With rev-vdW-DF2, we obtain for the CCCH(O)CHCHCH ring adsorbed on Mo(110) a net Bader charge on the adsorbate of -2.03 e, a work function change on adsorption (one adsorbate per 1.12 nm²) of -0.62 eV and a highest harmonic wavenumber of the adsorbate of 3070 cm-1.
With r2SCAN+rVV10, we obtain for O3 adsorbed on bare monoclinic ZrO2(-111) (coverage 0.75 per nm², intact) a net Bader charge on the adsorbate of -0.75 e and a vacuum level shift on adsorption of 0.10 eV.
Calculations on Al(N(CH3)3) adsorbed on Rh(111) precovered with 9.9 AlCl per nm² (in-plane cell area 1.01 nm²) with rev-vdW-DF2 (remark: an adsorbed state may be short-lived) yield a net Bader charge on the adsorbate of 1.18 e, a work function change on adsorption of -2.07 eV and a highest harmonic wavenumber of the adsorbate of 3072 cm-1.
Calculations on hexafluoroacetylacetone (enol) adsorbed on amorphous SiO2 with 4.1 OH per nm² (not dissociated, surface concentration 0.69E14 cm-2) with r2SCAN+rVV10 (remark: one small patch, and a learned potential made the glass; the surface is metastable, as it has a lower form) yield a net Bader charge on the adsorbate of 0.01 e and a vacuum level shift on adsorption of 0.10 eV.
With rev-vdW-DF2, we obtain for I-precovered Ir(111) (5.8 I per nm²) with adsorbed CH3 (in-plane cell area 1.03 nm²) a net Bader charge on the adsorbate of -0.17 e, a work function change on adsorption of 0.02 eV and a highest harmonic wavenumber of the adsorbate of 3027 cm-1.
With rev-vdW-DF2, we obtain for adsorbed CI on Ru(0001) a net Bader charge on the adsorbate of -0.56 e, a work function change on adsorption (one adsorbate per 1.02 nm²) of -0.14 eV and a highest harmonic wavenumber of the adsorbate of 645 cm-1.
With r2SCAN+rVV10, we obtain for EtOH adsorbed on 4H-SiC(0001), with one OH on each top Si atom (coverage 1.02 per nm², intact) (remark: an idealized termination) a net Bader charge on the adsorbate of 0.03 e and a vacuum level shift on adsorption of -0.15 eV.
With rev-vdW-DF2, we obtain for atomic F adsorbed on Al-terminated RuAl(100) precovered with 11.2 F per nm² (in-plane cell area 1.07 nm²) (remark: the surface itself rearranges; the layer rearranges into a higher form than its reference, and a lower one may exist) a net Bader charge on the adsorbate of -0.92 e, a work function change on adsorption of 0.10 eV and a highest harmonic wavenumber of the adsorbate of 397 cm-1.
With rev-vdW-DF2, we obtain for CH3C(CH2)(CH3)N(ads) on Si-terminated t-MoSi2(112) with preadsorbed Si (16.9 nm⁻²) (in-plane cell area 1.24 nm²) (remark: the surface itself rearranges; the layer rearranges into a lower form than its reference) a net Bader charge on the adsorbate of -2.04 e, a work function change on adsorption of -0.69 eV and a highest harmonic wavenumber of the adsorbate of 3013 cm-1.
Calculations on TiBr4 adsorbed on bare Si(100), with buckled dimers (p(2×2)) (coverage 0.85 per nm², intact) with r2SCAN+rVV10 (remark: partly dissociated, with a bond stretched by over 18%; the gap nearly closes, so it's sensitive to the cell and method; at best metastable, as a reacted form is lower in r2SCAN+rVV10; some Bader basins are ill defined) yield a net Bader charge on the adsorbate of -0.97 e.
Calculations on MoCl5 on clean monoclinic HfO2(-111) (not dissociated, surface concentration 0.76E14 cm-2) with r2SCAN+rVV10 (remark: at best metastable, as a reacted form is lower in r2SCAN+rVV10) yield a net Bader charge on the adsorbate of -0.43 e, a vacuum level shift on adsorption of 0.74 eV and a magnitude of the adsorbate's Hirshfeld spin moment of 1.03 μB.
With r2SCAN+rVV10, we obtain for Hf(NMe2)4 adsorbed on TiN(111), with a full layer of O in the places of the next N, and H on one O in three (not dissociated, surface concentration 0.62E14 cm-2) (remark: an idealized termination; at best metastable, as a reacted form is lower in r2SCAN+rVV10) a net Bader charge on the adsorbate of 0.02 e and a work function change on adsorption of 0.14 eV.
Calculations on SiH3 on Br-covered, Si-terminated TiSi2(111) (C54 phase, Br coverage 8.8 nm⁻²) (in-plane cell area 1.36 nm²) with rev-vdW-DF2 (remark: the surface itself rearranges; an adsorbed state may be short-lived; the layer has a lower arrangement that the search missed; the search may have missed a lower arrangement of the layer; may include a further rebuilding of the surface; the layer is metastable) yield a net Bader charge on the adsorbate of 0.10 e, a work function change on adsorption of 0.05 eV and a highest harmonic wavenumber of the adsorbate of 2188 cm-1.